- Zr8C2N3 (C2/m), (11-1) surface: r2SCAN meta-GGA E_surf 2.12 J m⁻²
- monoclinic Ag2In2Te3S(101) surface (C2): r²SCAN+rVV10 E_surf 0.42 J m⁻²
- trigonal Ti3NiZn2(11-21) surface (P-3m1): r²SCAN+rVV10 E_surf 2.23 J m⁻²
- LiMgAg3 (P4/mmm), (112) surface: r2SCAN meta-GGA (remark: perhaps lowered by a distortion) E_surf 0.91 J m⁻²